Calculated properties

With LAK on r2SCAN geometries, we obtain for an O atom (bonded to 1 In and 3 Zn; 3.96 Å from the defect) at interstitial H (charge +1; as a hydroxyl; nearest metals Ga at 2.4 Å, In at 2.5 Å, In at 2.5 Å, Zn at 2.7 Å and Ga at 2.9 Å) in amorphous In-Ga-Zn oxide (In:Ga:Zn = 1:3:2) (remark: such values missed their lab check; a learned potential made the glass) a ¹⁷O NMR quadrupolar coupling parameter C_Q of -2.34 MHz.
With transition-state theory on HSE06-D3(BJ)//r2SCAN+rVV10, we obtain for the reaction N-H* + Al(OMe)3 → N-Al(OMe)2* + MeOH (first ligand exchange) on β-phase Si3N4(0001) at coverages of 6.0 NH2 nm⁻² and 6.0 NH nm⁻² (periodic cell with a 1.50 nm² cross section) (remark: r2SCAN+rVV10 missed its lab check on barriers; a higher saddle may lie on the way; a lower path may exist) a log10 of the rate constant (s⁻¹) for reaction from the adsorbed state at 100 °C of -8.5, a log10 of the rate constant (s⁻¹) for reaction from the adsorbed state at 200 °C of -4.3, a log10 of the rate constant (s⁻¹) for reaction from the adsorbed state at 300 °C of -1.6 and a log10 of the rate constant (s⁻¹) for reaction from the adsorbed state at 400 °C of 0.2.
With r2SCAN+rVV10, we obtain for atomic indium at the coherent boundary between (111)-oriented Cu and two-layer h-BN (area per solute 0.66 nm², supercell with 1:1 surface cells, rotation angle 0°, in-plane strains in BN of 0.7% and 0.7%) (remark: the same calculation in r2SCAN missed its lab check; an idealized interface, with no sites tried inside the BN; includes a transfer of charge that parted faces wouldn't have) a Rice-Wang ΔW_sep per solute, solute retained on the cleaved BN surface (< 0 embrittling) of 2.75 eV and a solute-induced change in the work of separation per unit area, with the solute left on the BN fracture surface of 0.67 J/m^2.
With detailed balance with unit sticking on r2SCAN+rVV10//rev-vdW-DF2, we obtain for H2O/Ir(100) (remark: the same calculation in rev-vdW-DF2 missed its lab check on binding energies) a log10(k_des/s⁻¹) at 200 °C of 7.8, a log10(k_des/s⁻¹) at 300 °C of 9.0 and a log10(k_des/s⁻¹) at 400 °C of 9.7.
Calculations on zinc telluride (ZnTe) (F-43m) (under [100] uniaxial tensile stress) with r²SCAN yield a transverse strain perpendicular to the loading direction and to [010] at 1% tensile strain of -0.4 %, a transverse strain perpendicular to the loading direction and to [010] at 2.5% tensile strain of -0.9 %, a transverse strain perpendicular to the loading direction and to [010] at 5% tensile strain of -1.6 %, a transverse strain perpendicular to the loading direction and to [010] at 7.5% tensile strain of -2.4 %, a transverse strain perpendicular to the loading direction and to [010] at 10% tensile strain of -3.0 % and a transverse strain perpendicular to the loading direction and to [010] at 12.5% tensile strain of -3.6 %.
With r²SCAN, we obtain for a vanadium substitutional on lanthanum in hexagonal lanthanum oxide (spin-polarized, total moment 0 μB at charge state +2 and 1 μB at charge state +1) (remark: such values missed their lab check) a Franck–Condon energy E_FC in final charge state +2, from the ground-state geometry of initial charge state +1 of 1.23 eV, a mean number of phonons emitted (Huang–Rhys factor) on relaxing in charge state +2 from the charge +1 geometry of 34, a ħω_eff, charge state q = +2, along the +2/+1 configuration coordinate of 32 meV, a Franck–Condon energy E_FC in final charge state +1, from the ground-state geometry of initial charge state +2 of 1.25 eV, a mean number of phonons emitted (Huang–Rhys factor) on relaxing in charge state +1 from the charge +2 geometry of 35 and a ħω_eff, charge state q = +1, along the +2/+1 configuration coordinate of 31 meV.
With r2SCAN+rVV10, we obtain for the band of the wag of SiH2 bonded to C and Si (mixed with the rock of CH3 bonded to Si; Si-C stretch of CH3 bonded to Si; one mode per cell) at the reacting site after the step SiH3CH3(g) → SiH2CH3* + H* (at the two atoms of one dimer (bare Si and bare Si)) on clean Si(001)-2×1 (2.4 nm² cell) (remark: the product may have lower forms) a harmonic frequency of 668 cm^-1 and a harmonic frequency with H replaced by D of 496 cm^-1.
With ωB97X-D3(BJ), we obtain for Ti(NH2)3F + NH3 → Ti(NH2)4 + HF (gas-phase protonolysis) a ΔS_rxn at 298 K and 1 bar of 0.7 J/(mol K) and a reaction zero-point energy change ΔE_ZPE of -8.1 kJ mol⁻¹.